{"formula": "EtNH2 adsorbed on a free monolayer of MoS2", "case": "coverage 0.72 per nm², intact", "xc": "r²SCAN+rVV10", "shortest nonbonded N···S distance between adsorbate N and surface S [angstrom]": 3.20}